Calculated properties

compound & space group & theory & calculated electronic band gap [eV] \\
\hline
InSc2Se & R-3m & r2SCAN meta-GGA & 0.00 \\
Cs2F6InLi & P-3m1 & DSH & 11.56 \\
Hg2S2Te3Zn3 & R3m & HSE06 hybrid DFT & 0.18 \\
Al3AsTe2 & C2/m & HSE06 hybrid DFT & 0.00 \\